Calculated properties

crystal, theory, E_rel (start = 0) [eV]
"SiC: 4H-SiC with 3 H added and 1 Si removed, in charge state +1, structure 5352d0", r2SCAN, -10.35
"Si: the Si(001) surface with 1 Sb, 1 Si and 3 H added, structure 99758d", PBEsol, -1.66